When a (10-10) film of RuCoCu (about 9 Å thick) is calculated with GGA-PBEsol, the mean density of states in a window of roughly ±0.2 eV centred on E_F is 1.226 states/eV per atom, the spin polarization ratio near the Fermi energy is -2.66 % and the maximum atom-resolved spin moment is 1.743 μ_B.
We ran GGA-PBEsol on the (110) Al1 Ga2 Ni3 surface in P4/mmm, No. 123 (6.1 Å film) and found that its mean density of states in a window of roughly ±0.2 eV centred on E_F is 0.620 states/eV per atom.
We ran TASK on the (001) surface of VW2Si6 in C222 (6.4 Å film) and found that its mean density of states in a window of roughly ±0.2 eV centred on E_F is 0.398 states/eV per atom.
We ran mBEEF on the (112̄0) Ni1 Sb2 Sn1 surface in P3m1, No. 156 (6.1 Å film) and found that its mean density of states in a window of roughly ±0.2 eV centred on E_F is 0.692 states/eV per atom.